DFT results

Within r²SCAN, Ti₃RhPt₂ (P4/mmm) is found to have an E_form of -0.9 eV per atom.